gaseous Pt(OAc)2⁺, doublet, cation of: bis(acetato)platinum; ωB97X-D3(BJ); charge on the Pt atom from Hirshfeld population analysis (HPA) 0.74 e; Hirshfeld charge on each acetato ligand 0.13 e; Hirshfeld spin population on the Pt atom 0.74; Hirshfeld spin population on each acetato ligand 0.13
gaseous PtMe3⁻, singlet, anion of: trimethylplatinum; ωB97X-D3(BJ); charge on the Pt atom from Hirshfeld population analysis (HPA) 0.09 e; lowest Hirshfeld charge on a single methyl ligand -0.44 e; most positive sum of stockholder (Hirshfeld) atomic charges over one methyl ligand -0.21 e
gaseous Pt(C2H4)(CO)2⁻, doublet, anion of: dicarbonyl(ethylene)platinum; ωB97X-D3(BJ); charge on the Pt atom from Hirshfeld population analysis (HPA) 0.04 e; Hirshfeld charge on the C2H4 ligand -0.38 e; Hirshfeld charge per carbonyl ligand -0.33 e; Hirshfeld spin population on the Pt atom 0.25; Hirshfeld spin population on the ethylene ligand 0.08; Hirshfeld spin population ρ<sub>s</sub> of each carbonyl 0.34
gaseous Pt(CO)2(CNMe), name: dicarbonyl(methyl isocyanide)platinum; ωB97X-D3(BJ); charge on the Pt atom from Hirshfeld population analysis (HPA) 0.10 e; Hirshfeld charge per carbonyl ligand -0.10 e; Hirshfeld charge on the methyl isocyanide ligand 0.10 e
gaseous PtO3, name: platinum trioxide; ωB97X-D3(BJ); charge on the Pt atom from Hirshfeld population analysis (HPA) 0.77 e; Hirshfeld (stockholder) charge of each O atom -0.26 e; Hirshfeld spin population on the Pt atom 0.58; Hirshfeld spin population per O atom 0.47
gaseous Pt(CO)3(NH3), name: amminetricarbonylplatinum; ωB97X-D3(BJ); charge on the Pt atom from Hirshfeld population analysis (HPA) 0.14 e; Hirshfeld charge per carbonyl ligand -0.10 e; Hirshfeld charge on the NH3 ligand 0.16 e
gaseous PtBr2(CO), name: dibromo(carbonyl)platinum; ωB97X-D3(BJ); charge on the Pt atom from Hirshfeld population analysis (HPA) 0.37 e; Hirshfeld (stockholder) charge of each Br atom -0.23 e; Hirshfeld charge on the CO ligand 0.10 e
gaseous PtO(OH)⁻, triplet, anion of: hydroxooxoplatinum; ωB97X-D3(BJ); charge on the Pt atom from Hirshfeld population analysis (HPA) -0.11 e; Hirshfeld partial charge on the terminal oxygen bound to the central platinum -0.48 e; charge on the hydroxy group from Hirshfeld population analysis -0.41 e; Hirshfeld spin population on the Pt atom 1.06; Hirshfeld spin population on the terminal O atom bonded to the central Pt 0.81; integrated spin density on the OH ligand (Hirshfeld partitioning) 0.13
gaseous Pt(PF3)⁺, doublet, cation of: (trifluorophosphine)platinum; ωB97X-D3(BJ); charge on the Pt atom from Hirshfeld population analysis (HPA) 0.58 e; net charge on the trifluorophosphine ligand from Hirshfeld population analysis 0.42 e; Hirshfeld spin population on the Pt atom 0.90; Hirshfeld spin population on the trifluorophosphine ligand 0.10
gaseous PtOF2⁻, doublet, anion of: difluorooxoplatinum; ωB97X-D3(BJ); charge on the Pt atom from Hirshfeld population analysis (HPA) 0.24 e; charge on the O atom from Hirshfeld population analysis (HPA) -0.42 e; Hirshfeld (stockholder) charge of each F atom -0.41 e; Hirshfeld spin population on the Pt atom 0.46; Hirshfeld spin population on the O atom 0.50; Hirshfeld spin population per F atom 0.02
gaseous PtOF⁺, triplet, cation of: fluorooxoplatinum; ωB97X-D3(BJ); charge on the Pt atom from Hirshfeld population analysis (HPA) 1.09 e; charge on the O atom from Hirshfeld population analysis (HPA) 0.03 e; charge on the F atom from Hirshfeld population analysis (HPA) -0.12 e; Hirshfeld spin population on the Pt atom 1.13; Hirshfeld spin population on the O atom 0.87; Hirshfeld spin population on the F atom 0.00
gaseous PtOCl, name: chlorooxoplatinum; ωB97X-D3(BJ) (remark: a ground state's spin is unsure); charge on the Pt atom from Hirshfeld population analysis (HPA) 0.38 e; charge on the O atom from Hirshfeld population analysis (HPA) -0.21 e; charge on the Cl atom from Hirshfeld population analysis (HPA) -0.17 e; Hirshfeld spin population on the Pt atom 0.33; Hirshfeld spin population on the O atom 0.67; Hirshfeld spin population on the Cl atom 0.01
gaseous PtOF2⁺, doublet, cation of: difluorooxoplatinum; ωB97X-D3(BJ); charge on the Pt atom from Hirshfeld population analysis (HPA) 1.09 e; charge on the O atom from Hirshfeld population analysis (HPA) 0.06 e; Hirshfeld (stockholder) charge of each F atom -0.07 e; Hirshfeld spin population on the Pt atom 0.35; Hirshfeld spin population on the O atom 0.67; Hirshfeld spin population per F atom -0.01
gaseous Pt(MeCp)Me, name: methyl(methylcyclopentadienyl)platinum; ωB97X-D3(BJ) (remark: a ground state's spin is unsure); charge on the Pt atom from Hirshfeld population analysis (HPA) 0.24 e; q<sub>Hirshfeld</sub>(MeCp) -0.04 e; methyl ligand Hirshfeld charge q(Me) -0.20 e
gaseous Pt(C2H4)(CO)2, name: dicarbonyl(ethylene)platinum; ωB97X-D3(BJ); charge on the Pt atom from Hirshfeld population analysis (HPA) 0.23 e; Hirshfeld charge on the C2H4 ligand -0.16 e; Hirshfeld charge per carbonyl ligand -0.03 e
gaseous Pt(CO)2⁺, doublet, cation of: dicarbonylplatinum; ωB97X-D3(BJ); charge on the Pt atom from Hirshfeld population analysis (HPA) 0.52 e; Hirshfeld charge per carbonyl ligand 0.24 e; Hirshfeld spin population on the Pt atom 0.93; Hirshfeld spin population ρ<sub>s</sub> of each carbonyl 0.04